| Compound | System | Functional | Remark | Mean ICOHP before the modification step for the back bonds to copper that remain intact, at a lifted surface copper atom bonded to 3 of the added bromine atoms [eV] | Average ICOHP of the intact back bonds to Cu after modification, for a lifted surface Cu atom bonded to 3 added Br [eV] |
|---|---|---|---|---|---|
| Cu(100) + 11.8 Br/nm² (adsorbed on the bare surface) | simulation cell with a 1.01 nm² cross-section parallel to the surface | r²SCAN+rVV10 | a rebuilt layer, which a real surface needn't reach; from a provisional projection | -1.09 | -0.65 |